Calculated properties

Within DFT-PBEsol, a neutral Ag vacancy (11-fold site) in Ag5InF8 in I-4 (28-atom cell) is found to have a total spin moment per cell of 1 μB and a largest single-site spin moment (m_max) of 0.376 μB.